[r²SCAN+rVV10] a bilayer of SnSSe (Se-Sn-S from the bottom) on SnS2 midway between AbC AbC and AbC BcA stacking, sites lettered from the bottom, anions in capitals, strained to a common lattice (remark: not checked against measurements): energy relative to AbC AbC stacking = 19.50 meV per unit cell, interlayer spacing between the facing atomic planes = 3.275 Å, electrostatic potential step (vacuum above minus below) = -271.2 mV
[r2SCAN] a-InGaZnO (In:Ga:Zn = 2:1:3), Zn atom (bonded to 4 O; 3.03 Å from the defect) at an O vacancy (charge 0; the missing O was bonded to 2 In and 1 Zn; nearest metals In at 2.0 Å, Zn at 2.3 Å, In at 2.6 Å, Zn at 2.6 Å and In at 3.0 Å) (remark: not checked against measurements; a learned potential made the glass; it may ionize in a larger cell; with the core hole its sign may differ): initial-state Zn 1s binding-energy shift (relative to its element's mean in the defect-free film) = 0.32 eV, initial-state Zn 1s binding-energy shift (relative to the same atom without the defect) = 0.06 eV
[r2SCAN] Al₃Cu₂ [P3̄m1, no. 164], isolated [21̄1̄0] nanowire with a diameter of 1.16 nm, made, 30-atom Al₁₈Cu₁₂ repeat unit, axial transport at 300 K, atomic-sphere projection (remark: magnetic here, unlike the bulk, perhaps spuriously; functionals differ widely on its moments; another spin state competes): share of the ballistic conductance (on the undercoordinated atoms) = 71.0 %
[rev-vdW-DF2] Ni(CH3CH(CH2)NC(CH3)NCH(CH3)CH3) adsorbed on Ni/Si-terminated NiSi(010) (axes b < a < c): net Bader charge on the adsorbate = -1.44 e, work function change on adsorption (one adsorbate per 1.73 nm²) = -1.11 eV, highest harmonic wavenumber of the adsorbate = 3154 cm-1
[optB88-vdW//rev-vdW-DF2] reaction CH4* → CH3* + H* on Al-terminated γ-TiAl(110) precovered with 4.4 Al(CH3) per nm², 1.37 nm² of surface per periodic cell (remark: not checked against measurements): reaction energy (each species adsorbed separately) = 0.59 eV
[RPBE at r²SCAN's lattice] GaN, P_N–Beᵢ pair, charge +2, Cs symmetry, local vibrational mode: the 2nd highest of 6 (remark: may lie within the host's longitudinal optical band): harmonic wavenumber = 772 cm-1
[DD-PBE0 on HSE06 geometries] HfO₂ [Pca2₁, no. 29], Si_Hf–Ta_Hf pair, charge -2, spin 1/2, about C1 symmetry, nucleus: O with 2 Hf at 2.01 to 2.21 Å and 1 Ta at 2.09 Å, 2.09 Å from the atom with the most spin (remark: the electron may be partly the host's own; the sign means little, as η is near 1): quadrupole coupling eQVzz/h of ¹⁷O = 1.79 MHz
[HSE06] near-interfacial V_O defect with one N atom added, a-Al₂O₃ on a-InGaZnO₄, depth in a-InGaZnO₄ = 1.5 Å, relative to interface 1 (remark: one site in one model; the defect moves or rebonds away from this site): length of the N atom's shortest bond, to O (charge state +4) = 1.282 Å, intrinsic atomic orbital (IAO) charge of the N atom (charge state +4) = 0.11 e, largest Hirshfeld spin of one atom, on N (charge state +4) = 0.53 μB
[HSE06//r²SCAN+rVV10] a single Au adatom on bare GaAs(110) (remark: the same calculation in r2SCAN+rVV10 missed its lab check on barriers): hopping diffusion barrier in the easiest direction = 0.190 eV, hopping diffusion barrier in the second easiest direction = 0.867 eV
[r2SCAN] α-Si3N4 [P31c], Re on Si's site, on the 6c site with 4 N neighbours at a mean 1.74 Å: Bader charge of the Re atom (defect charge -4) = 0.74 e
[PBE0-D3(BJ)//ωB97X-D3(BJ)] vapor-phase conversion of WH₂Cl₄ and SiH₄ into WH₃Cl₃ and SiH₃Cl by exchange of ligands (remark: not checked against measurements): reaction enthalpy at 298 K = -46.2 kJ/mol
[HSE06] Ga7AlAs8 [F-43m], C on Ga's site, an ordered alloy, on the 4a site with 4 As neighbours at a mean 2.46 Å (remark: a charge may not be stable; this method missed its lab check on levels): zero phonon line (hole capture at charge 0) = 1.16 eV, relaxation energy (hole capture at charge 0) = 0.11 eV, mean phonon energy (hole capture at charge 0) = 28 meV, lower bound on the Huang Rhys factor (hole capture at charge 0) = 3.8, classical barrier to nonradiative capture (hole capture at charge 0) = 2.59 eV, emission peak if radiative (hole capture at charge 0) = 1.05 eV
[rev-vdW-DF2] atomic I adsorbed on Si-terminated C54-TiSi2(111) precovered with 6.6 I per nm², 1.36 nm² cell (remark: the surface itself rearranges): shortest bond from adsorbate I to surface Si = 2.71 Å, shortest bond from adsorbate I to surface Ti = 2.76 Å
[HISS] SiO₂ layer on Si₀.₇₅Ge₀.₂₅(110) strained to match silicon in-plane, Si dangling bond (backed by three Si, a centre of the Pb family) near the interface, 0.7 Å into the Si0.75Ge0.25 from interface 2, total charge 0, reaction: Si-H + H2O → Si-OH + H2 (remark: one path at one site in one model; the bonds that change differ from those named; not checked against measurements): energy of the transition state relative to the neutral passivated site alone and H2O in the gas = 2.03 eV
[HSE06] monoclinic HfO2(001) on amorphous SiO2, Si atom (bonded to 1 F at 1.67 Å and 2 O at 1.70 to 1.86 Å; bonded to the added F; 1.8 Å into the amorphous SiO2 from the interface) at an O vacancy with added 2 F (charge -2; 0.2 Å into the amorphous SiO2 from the interface) in a stack (remark: one small model of the interface; atoms move off their sites): intrinsic-atomic-orbital (IAO) charge of Si (ground state) = 0.85 e
[r2SCAN] Sr-substituted Pbca HfO₂ (antipolar orthorhombic), Sr/(all cations) = 6.25%, compensating O vacancy site fraction = 3.12%, epitaxially strained to the (111) plane of the polar phase at 0% biaxial strain, in its own lowest-energy orientation, single Hf₃₀Sr₂O₆₂ SQS (remark: not checked against measurements): energy relative to the polar Pca21 film = -23.6 meV per formula unit
[PBEsol] H/Ge(111) at 1 ML coverage (one H atop each surface Ge), band of the umbrella of CH3 bonded to N (mixed with the antisymmetric deformation of CH3 bonded to N; 6 modes per cell) at the reacting site after the step Ge-H* + Hf(NMe2)4 → Ge-Hf(NMe2)3* + HNMe2, cell covering 1.2 square nanometres (remark: the product may have lower forms): harmonic wavenumber (intensity-weighted mean) = 1380 cm-1
[LAK on r²SCAN geometries] a-InGaZnO (In:Ga:Zn = 1:4:1), O atom (bonded to 1 In and 2 Ga; to 1 In and 3 Ga without the defect; 2.90 Å from the defect) at an O vacancy holding two H (charge 0; as two H on metals; the missing O was bonded to 1 In, 1 Ga and 1 Zn; nearest metals Ga at 1.7 Å, Zn at 2.1 Å, In at 2.3 Å, Ga at 3.3 Å and Ga at 3.7 Å) (remark: such values missed their lab check; a learned potential made the glass): quadrupole coupling C_Q of ¹⁷O = 2.92 MHz
[r2SCAN] Cu [Fm-3m], cleavage through a sheet of Ga on Cu sites in the (100) plane, 3.92 Ga per nm² or 1 per 4 primitive cells of the plane, neutral cell, cut between atomic planes 1.79 Å apart: rigid separation energy (at a rigid opening of 0.25 Å) = 0.252 J/m², rigid separation energy (at a rigid opening of 0.45 Å) = 0.643 J/m², rigid separation energy (at a rigid opening of 0.55 Å) = 0.860 J/m², rigid separation energy (at a rigid opening of 0.65 Å) = 1.078 J/m², rigid separation energy (at a rigid opening of 0.9 Å) = 1.589 J/m², rigid separation energy (at a rigid opening of 1.4 Å) = 2.344 J/m²
[PBEsol on r²SCAN geometries] molybdenum (110) (clean starting surface, added sulfur coverage 1.2 nm⁻²), recoil ejection of Mo from the surface, kick along the outward normal to Mo, 10 Mo-Mo and 1 Mo-S bonds to the surface, 1.66 Å below the highest atom, 0.84 nm² cell at 0 K (remark: the same calculation in r2SCAN missed its lab check on differences between elements' cohesive energies): frozen-atom removal energy (to take neutral Mo far away with every atom frozen) = 8.95 eV
[TASK on r²SCAN+rVV10 geometries] 2H-phase WS₂ (P63/mmc) with 1% F-for-S substitution (dopant concentration 3.7×10²⁰ cm⁻³), bulk layered crystal, periodic neutral dopants, undoped r2SCAN+rVV10 lattice, site symmetry m, no SOC (remark: not checked against measurements; another form is close in energy, and other methods may prefer it): energy of the conduction valley at 0.25 of the way from K to H relative to the band edge (undoped host) = 0.023 eV, change on doping in the energy of the conduction valley at 0.25 of the way from K to H relative to the band edge = 0.007 eV
[rev-vdW-DF2] pristine (111) facet of Rh, ordered monolayer of the phosphonic acid C6H7O3P (R-PO(OH)2 → RPO3* + H2, R = phenyl), 4.6 × 10¹⁴ molecules/cm², 2 per cell (remark: not checked against measurements): reaction energy per molecule (from the uncoated surface and the gas, negative if favourable) = -1.13 eV, reaction energy per area (from the uncoated surface and the gas, negative if favourable) = -5.2 eV/nm², work function of the uncoated surface = 5.46 eV
[r2SCAN] a-InGaZnO (In:Ga:Zn = 3:2:1), O atom (bonded to 3 In; 3.78 Å from the defect) at an O vacancy holding two H (charge +2; as one H on metal and a hydroxyl; the missing O was bonded to 2 In, 1 Ga and 1 Zn; nearest metals Zn at 1.8 Å, Ga at 1.9 Å, In at 2.8 Å, In at 2.8 Å and In at 3.2 Å) (remark: such values missed their lab check; a learned potential made the glass): quadrupole coupling C_Q of ¹⁷O = 5.01 MHz, field-gradient asymmetry η = 0.44
[r²SCAN+rVV10] bilayer of GaSe-type In2SeTe (Se-In-In-Te from the bottom) with its upper layer shifted 7/12 of the cell's long diagonal from AbbA AccA stacking, sites lettered from the bottom, anions in capitals, AbbA BaaB is at 1/3 (remark: not checked against measurements): energy relative to AbbA BaaB stacking = 11.25 meV per unit cell, interlayer spacing between the facing atomic planes = 3.309 Å, electrostatic potential step (vacuum above minus below) = 515.2 mV